DFT results

r²SCAN+rVV10 run on CO adsorbed on bare Ni(100), coverage 1.04 per nm², intact finished: net Bader charge on the adsorbate = -0.55 e, work function change on adsorption = 0.33 eV, magnitude of the adsorbate's Hirshfeld spin moment = 0.22 μB
PBEsol at r²SCAN's lattice run on monoclinic hafnium(IV) oxide in P2_1/c, sulfur-tin pair (S(O)–Sn(Hf)), charge +4, at a 3-fold site of O, C1 symmetry, local vibrational mode: the highest of 2, mainly a stretch of O-S (remark: its lab check passed, but had no case like this) finished: harmonic wavenumber = 957 cm-1
HSE06 on r²SCAN geometries run on amorphous Ga-Zn-O with Ga:Zn = 2:1, O atom (bonded to 3 Ga; 2.93 Å from the defect) at an O vacancy (charge 0; the missing O was bonded to 3 Ga; nearest metals Ga at 1.4 Å, Ga at 1.5 Å, Ga at 2.8 Å, Ga at 3.4 Å and Ga at 3.6 Å) (remark: such values missed their lab check; a learned potential made the glass; includes a lasting rearrangement of the glass) finished: quadrupole coupling C_Q of ¹⁷O = 5.83 MHz
transition-state theory on RPBE//r²SCAN+rVV10 run on AlF3/α-AlF3(01-12) with one AlF3 unit added, ligand transfer F* + AlCl3 → Cl* + AlFCl2, which hands Cl to the added Al atom (originally bonded to 5 F), periodic surface cell, 1.92 nm² in area (remark: r2SCAN+rVV10 missed its lab check on barriers; a higher saddle may lie on the way; a lower path may exist; the barrier may be largely the molecule's release from another site; this method's largest rise lies between other states) finished: log10 of the rate constant of crossing the barrier in s⁻¹ (from the adsorbed state, 150 °C) = 2.5, log10 of the rate constant of crossing the barrier in s⁻¹ (from the adsorbed state, 250 °C) = 4.7, log10 of the rate constant of crossing the barrier in s⁻¹ (from the adsorbed state, 350 °C) = 6.2
rev-vdW-DF2 run on reaction IrCl(CO)3* → IrCl(CO)2* + CO* on Si-terminated IrSi(011) (axes b < a < c) precovered with 7.6 Si per nm², slab area 1.57 × 10⁻¹⁴ cm² per cell (remark: this method missed its lab check on clean surfaces' barriers; an adsorbed state may be short-lived; it may split as it lands; only an estimate, as no saddle converged) finished: activation barrier from the adsorbed reactant = 0.66 eV
r²SCAN+rVV10 run on single Sc atom on freestanding InSe monolayer with one Se vacancy in the top Se layer (remark: not checked against measurements) finished: barrier to pass through the sheet from where it lands (from above) = 0.82 eV, barrier to pass through the sheet from where it lands (from below) = 0.64 eV
HISS run on carbon in Fd-3m, magnesium-hydrogen pair (Mg(C)–H(i)), net magnetization 2 μB (q = +1), 1 μB (q = 0) finished: mass-weighted displacement ΔQ between the charge states (+1/0) = 0.66 amu^½ Å, largest displacement of an atom between the charge states (+1/0) = 0.20 Å
RPBE on r²SCAN geometries run on tungsten monocarbide in P-6m2, platinum diffusion by exchange with a vacancy, on the C sublattice, in a pair with one C vacancy (remark: not checked against measurements; the host rearranges differently round the pair and the lone vacancy) finished: solute-vacancy binding energy (positive if they attract) = 1.09 eV
HSE06 run on β-gallium sesquioxide in C2/m, iridium-for-gallium substitution (Ir(Ga)), charge-state-specific ground-state geometry (remark: not checked against measurements) finished: transition level above valence band (+1/0) = 2.31 eV, pressure coefficient of the transition level's height above the valence band (+1/0) = 6 meV/GPa, pressure coefficient of the transition level's depth below the conduction band (+1/0) = 40 meV/GPa [lab value: Ga2O3 (C2/m): defect level below the conduction band = 2.25 eV (single crystal, for Ir, deep donor, Ir3+/Ir4+, Ga(II) site, optical threshold, photoinduced IR absorption)]
HSE06 run on rutile germanium(IV) oxide, nitrogen-for-oxygen substitution (N(O)), net magnetization 1 μB (q = 0), 0 μB (q = -1) (remark: such energies were too low in their lab check) finished: vertical emission energy if radiative (electron capture at charge 0) = 0.36 eV, vertical photoionization energy (electron release from charge -1) = 2.72 eV, vertical emission energy if radiative (hole capture at charge -1) = 1.05 eV, vertical photoionization energy (hole release from charge 0) = 3.42 eV
r2SCAN run on B diffusion along the (11-24)[1-100] symmetric tilt grain boundary in hcp Ru (remark: this method missed its lab check) finished: migration barrier of the interstitial B (along [1-100]) = 2.54 eV, migration barrier of the interstitial B (along [22-4-3]) = 2.06 eV
RPBE run on diffusion of the interstitial N along the coincidence interface of Al3Sc(111) with Ru(0001), matched at 3:13 surface cells, rotated by 16.1°, Ru strained by 2.7% and 2.7% (remark: the same calculation in r2SCAN missed its lab check; an idealized interface) finished: migration barrier (along [10-1]) = 0.90 eV, migration barrier (along [-12-1]) = 0.90 eV, migration barrier in the easiest direction minus the bulk's = 0.00 eV, migration barrier in the easiest direction minus the bulk's, plus the segregation energy = -0.59 eV
B2GP-PLYP-D3(BJ)//ωB97X-D3(BJ) run on gas-phase dissociative ionization e⁻ + Nb(SiMe3)F4 → Nb(SiMe3)F3 + F⁺ + 2 e⁻ (remark: not checked against measurements) finished: thermochemical threshold energy at 0 K = 22.76 eV
r²SCAN ΔSCF on r²SCAN+rVV10 geometries run on bare (0001) face of beta-Si3N4, F atom (in C2F3; bonded to C; F-C 1.31 Å) of reacted hexafluorobutadiene (split into C2F3 (on N and Si), C2F2 (on N and Si) and F (on Si)), areal coverage of 0.67 per square nanometer (remark: not checked against measurements; the surface is metastable, as it has a lower form; other products may be lower) finished: initial-state part of the F 1s shift (relative to F bonded to C in gaseous C4F6, F-C 1.35 Å) = 1.83 eV
PBEsol run on In diffusion along the coincidence interface of Cu(111) with N-terminated WC-type TaN(0001), 4:3 coincidence cell, rotation angle 30°, TaN strained by -0.6% and -0.6% (remark: the same calculation in r2SCAN missed its lab check; an idealized interface) finished: migration barrier of the pair of substitutional In and a vacancy on Cu sites (along [-101]) = 0.82 eV, migration barrier of the pair of substitutional In and a vacancy on Cu sites (along [1-21]) = 0.82 eV
BEEF-vdW on rev-vdW-DF2 geometries run on clean Ir(111), ordered monolayer of the sulfonic acid C18H38O3S (R-SO3H → RSO3* + ½ H2, R = octadecyl), 3.93 × 10¹⁴ molecules/cm², 1 per cell (remark: not checked against measurements) finished: work function of the uncoated surface = 5.71 eV